Calculated properties

- linzhiite (FeSi2), (110) facet, 9.5 Å slab: HSE06 calculated band gap 0.00 eV [experiment: bulk FeSi2 (β, Cmce): band gap 0.85 eV (direct)]
- 2H-NbS2, Re_Nb defect, dopant: Re, 12.5%: vdW-DF2 (remark: doubtful: the cells may differ in a second way, such as a distortion that only some of them made, so their differences needn't come from the stated change) density of states within about 0.4 eV of the Fermi level 0.566 states/eV per atom
- As2 Sr1 Zn2, (100) slab, ≈8-Å-thick layer with the outermost As substituted by Sb, indices in the ordered crystal's lattice basis: SG4 work function 3.63 eV
- Na2ScSbSe4 in P2/m: r²SCAN formation energy -1.28 eV per atom
- C1 Co1 N2 in P63/mmc, no. 194, C_N^{×} defect, supercell size: 32 atoms: r2SCAN+rVV10 density of states within about 0.4 eV of the Fermi level 0.322 states/eV per atom
- Cs1 K1 Na2 Te2(10-10) surface in P-3m1, no. 164, 9.3 Å slab: mBEEF ionization potential 4.17 eV
- Cu2 Li2 O6 Te1 in C2/m, no. 12, Cd_Li defect, 1 out of 8: BEEF-vdW calculated widest gap near the Fermi level 0.760 eV, calculated gap between filled and empty levels 0.000 eV
- Y2LuScO6 in P21/c, (010) surface, 10.9 Å film: r2SCAN+D3(BJ)-ATM electron affinity 1.83 eV
- Ca2LaAlN in P4/mmm, neutral Ca-on-La antisite, 30-atom cell, from the pure elements: r²SCAN formation energy 0.59 eV
- Ag1 B1 C4 N4 in P-43m, no. 215, P_N defect, 1 out of 16: r2SCANh calculated widest gap near the Fermi level 4.719 eV, calculated gap between filled and empty levels 4.719 eV
- B6 Cr1 V2(10-10) surface in P6/mmm, no. 191, 17.8 Å slab: rMS-RPBEl (remark: doubtful) density of states within about 0.2 eV of the Fermi level 0.383 states/eV per atom, spin polarisation near the Fermi level -4.26 %, largest spin moment on one atom 1.570 μB
- Rh3 Sn1 Sr2 in R-3m, no. 166, Bi_Sn defect, 1 out of 4: HSE12s density of states within about 0.4 eV of the Fermi level 0.396 states/eV per atom
- Ag1 Cl6 In1 Rb1 in C2, no. 5, Ag_i^{×} defect, supercell size: 27 atoms: HSE06 (remark: doubtful: the average over energy may be far from the value at the Fermi level itself, and can even change the other way) density of states within about 0.4 eV of the Fermi level 0.365 states/eV per atom
- C1 Sn1 Ta1 Zr1 in P-3m1, no. 164, N_C defect (next to 6 Zr), 1 out of 8: r²SCAN substitution energy -1.46 eV
- Ba1 La1 Sb1 in I4/mmm, no. 139, La_i^{×} defect, supercell size: 30 atoms: GGA-PBEsol density of states within about 0.4 eV of the Fermi level 1.061 states/eV per atom
- L10 NiFe in P4/mmm, V substituting for Ni, 25% V: PBEsol+DMFT largest lasting moment of a d shell in the paramagnet 1.643 μB, largest instantaneous moment of a d shell 2.293 μB